DFT results

With TM, we obtain for Mg₄Ag₂Au₄InGa in No. 10 a density of states within about 0.4 eV of the Fermi energy of 0.255 states/eV per atom.
Calculations on the lutetium copper nitride LuCu₆N₈ in No. 225 (same cell size and shape as LuCu₆O₈) with DFT-PBEsol yield a density of states within about 0.4 eV of the Fermi energy of 0.517 states/eV per atom, a spin polarisation in the vicinity of the Fermi level of 7.12 %, a GH of 27.74 GPa, a VRH Young's modulus of 77.70 GPa, an elastic tensor component C11 of 156.6 GPa and an elastic tensor component C12 of 117.2 GPa.
Calculations on the Sr-Ca-Cu compound SrCa₂Cu₉ in No. 166 with WC yield a density of states within about 0.4 eV of the Fermi energy of 0.442 states/eV per atom.
With DFT-PBEsol, we obtain for U2Cu4Sb5 in I4/mmm a density of states within about 0.4 eV of the Fermi energy of 1.233 states/eV per atom, a spin polarisation in the vicinity of the Fermi level of 67.27 % and a max. atomic spin moment ms of 1.892 μB.
With SCAN+rVV10, we obtain for AgCd2GaO4 in Fmm2 a density of states within about 0.4 eV of the Fermi energy of 0.253 states/eV per atom.
With PBEsol+SOC, we obtain for Pb in I4/mmm a density of states within about 0.4 eV of the Fermi energy of 0.517 states/eV per atom.
With r2SCAN+rVV10, we obtain for the tantalum molybdenum sulfide Ta₄MoS₁₀ in No. 160 a density of states within about 0.4 eV of the Fermi energy of 0.497 states/eV per atom.
With DFT-PBEsol, we obtain for the Ag-Ni-In compound AgNi₈In₃ in No. 160 (biaxially strained by +1% in the (101̄0) plane) a density of states within about 0.4 eV of the Fermi energy of 1.103 states/eV per atom, an elastic strain energy of 1.552 meV/atom and an avg. in-plane stress (+ = tension) of 1.916 GPa.